Ga2AsP (Cm), -2% uniaxial strain along [001]; PBEsol; lattice constant a: 6.792 Å; lattice constant b: 11.77 Å; lattice constant c: 6.312 Å; density: 4.845 g/cm³; mean distance to the nearest neighbour: 2.364 Å; shortest distance from P to its first shell of neighbours: 2.339 Å